| Formula | Symmetry | System | Method | Largest Ge–ligand distance in the first coordination shell [angstrom] | ε⊥ (normal to the (001) plane) [%] |
|---|---|---|---|---|---|
| Ba₄Sr₃MgGe₄ | Pm, No. 6 | biaxially strained by +1.5% in the (001) plane | HSE06 | 3.854 | -1.530 |
| SnGeSeTe | Pm, No. 6 | biaxially strained by -3% in the (001) plane | r2SCAN+rVV10 | 2.740 | 1.433 |